Q: What does r²SCAN+rVV10 on rev-vdW-DF2 geometries give for an ordered monolayer of the sulfonic acid C4H10O3S (R-SO3H → RSO3* + ½ H2, R = butyl) on clean Ru(0001) single-crystal surface (remark: this kind of calculation missed its lab check)?
A: The packing density with the lowest energy per molecule (out of 3.17, 3.97 and 4.54) is 4.54 molecules/nm².

Q: What does r²SCAN+rVV10 on rev-vdW-DF2 geometries give for an ordered monolayer of the phosphonic acid C11H25O3P (R-PO(OH)2 → RPO3H* + ½ H2, R = undecyl) on bare Cu(100) (remark: this kind of calculation missed its lab check; at one density or more, a proton has passed between the heads, so the equation gives their average form)?
A: The packing density with the lowest energy per molecule (out of 3.94, 4.51 and 5.26) is 4.51 molecules/nm².

Task: estimate the r²SCAN+rVV10 on rev-vdW-DF2 geometries result for an ordered monolayer of the thiol C4H10S (R-SH → RS* + ½ H2, R = butyl) on clean W(110) single-crystal surface (remark: this kind of calculation missed its lab check).
Answer: packing density with the lowest energy per molecule (out of 3.54, 4.04 and 4.72) 3.54 molecules/nm²

Task: estimate the rev-vdW-DF2 result for an ordered monolayer of the silanetriol C2H8O3Si (O-H* + R-Si(OH)3 → O-Si(OH)2R* + H2O, R = ethyl) on OH-terminated α-quartz SiO2(0001) with 9.7 geminal OH groups per nm² (remark: this kind of calculation missed its lab check; the silanes aren't cross-linked).
Answer: packing density with the lowest energy per molecule (out of 3.25 and 4.87) 3.25 molecules/nm²

Task: estimate the BEEF-vdW on rev-vdW-DF2 geometries result for an ordered monolayer of the carboxylic acid C9H18O2 (R-COOH → RCOO* + H*, R = octyl, H* on a surface anion) on clean (101) facet of anatase-phase TiO2 (remark: this kind of calculation missed its lab check; at one density or more, protons moved, so the layer isn't quite the equation's product).
Answer: packing density with the lowest energy per molecule (out of 2.58, 3.45 and 5.17) 3.45 molecules/nm²

Q: What does optB88-vdW on rev-vdW-DF2 geometries give for an ordered monolayer of the phosphonic acid C11H23O3P (R-PO(OH)2 → RPO3H* + H*, R = undec-10-enyl, H* on a surface anion) on bare α-Al2O3(0001) (remark: this kind of calculation missed its lab check; at one density or more, protons moved, so the layer isn't quite the equation's product; at one density or more, includes a rearrangement of the surface)?
A: The packing density with the lowest energy per molecule (out of 2.56, 3.41 and 5.11) is 2.56 molecules/nm².

Q: What does rev-vdW-DF2 give for an ordered monolayer of the carboxylic acid C12H24O3 (R-COOH → RCOO* + H*, R = 11-hydroxyundecyl, H* on a surface anion) on pristine Cu2O(111) (remark: this kind of calculation missed its lab check; a non-stoichiometric surface may be more stable; at one density or more, not every molecule is bonded to the surface; at one density or more, protons moved, so the layer isn't quite the equation's product; at one density or more, includes a rearrangement of the surface)?
A: The packing density with the lowest energy per molecule (out of 3.23 and 4.84) is 3.23 molecules/nm².

Task: estimate the optB88-vdW on rev-vdW-DF2 geometries result for an ordered monolayer of the thiol C11H24S (R-SH → RS* + ½ H2, R = undecyl) on clean Co(0001) single-crystal surface (remark: this kind of calculation missed its lab check).
Answer: packing density with the lowest energy per molecule (out of 3.81, 4.76 and 5.44) 5.44 molecules/nm²

Task: estimate the r²SCAN+rVV10 on rev-vdW-DF2 geometries result for an ordered monolayer of the phosphonic acid C6H6F9O3P (R-PO(OH)2 → RPO3H* + H*, R = 1H,1H,2H,2H-perfluorohexyl, H* on a surface anion) on clean monoclinic HfO2(-111) (remark: this kind of calculation missed its lab check; at one density or more, protons moved, so the layer isn't quite the equation's product).
Answer: packing density with the lowest energy per molecule (out of 2.29 and 3.44) 2.29 molecules/nm²

Task: estimate the optB88-vdW on rev-vdW-DF2 geometries result for an ordered monolayer of the phosphonic acid C11H25O4P (R-PO(OH)2 → RPO3H* + H*, R = 11-hydroxyundecyl, H* on a surface anion) on clean monoclinic WO3(001) (remark: this kind of calculation missed its lab check; at one density or more, protons moved, so the layer isn't quite the equation's product).
Answer: packing density with the lowest energy per molecule (out of 1.84 and 3.69) 3.69 molecules/nm²

Task: estimate the rev-vdW-DF2 result for an ordered monolayer of the carboxylic acid C13H26O2 (R-COOH → RCOO* + ½ H2, R = dodecyl) on clean Au(111) single-crystal surface (remark: this kind of calculation missed its lab check; without the herringbone reconstruction).
Answer: packing density with the lowest energy per molecule (out of 3.92, 4.58 and 5.49) 5.49 molecules/nm²

Q: What does optB88-vdW on rev-vdW-DF2 geometries give for an ordered monolayer of the sulfonic acid C4H10O3S (R-SO3H → RSO3* + ½ H2, R = butyl) on clean Mo(110) single-crystal surface (remark: this kind of calculation missed its lab check)?
A: The packing density with the lowest energy per molecule (out of 3.58, 4.09 and 4.77) is 4.77 molecules/nm².

Q: What does BEEF-vdW on rev-vdW-DF2 geometries give for an ordered monolayer of the phosphonic acid C4H11O3P (R-PO(OH)2 → RPO3* + H2, R = butyl) on pristine TiN(100) (remark: this kind of calculation missed its lab check)?
A: The packing density with the lowest energy per molecule (out of 3.2, 3.74 and 4.48) is 3.20 molecules/nm².

Task: estimate the BEEF-vdW on rev-vdW-DF2 geometries result for an ordered monolayer of the carboxylic acid C13H26O2 (R-COOH → RCOO* + ½ H2, R = dodecyl) on clean Ta(110) single-crystal surface (remark: this kind of calculation missed its lab check; at one density or more, a carboxylate has bent over, and binds through its carbon too).
Answer: packing density with the lowest energy per molecule (out of 3.72, 4.35 and 5.21) 3.72 molecules/nm²

Q: What does rev-vdW-DF2 give for an ordered monolayer of the phosphonic acid C6H7O3P (R-PO(OH)2 → RPO3H* + H*, R = phenyl, H* on a surface anion) on clean monoclinic ZrO2(-111) (remark: this kind of calculation missed its lab check; at one density or more, protons moved, so the layer isn't quite the equation's product)?
A: The packing density with the lowest energy per molecule (out of 2.25 and 4.51) is 2.25 molecules/nm².

Q: What does BEEF-vdW on rev-vdW-DF2 geometries give for an ordered monolayer of the phosphonic acid C12H27O3P (R-PO(OH)2 → RPO3H* + ½ H2, R = dodecyl) on clean Rh(111) single-crystal surface (remark: this kind of calculation missed its lab check)?
A: The packing density with the lowest energy per molecule (out of 3.22, 4.02 and 4.6) is 3.22 molecules/nm².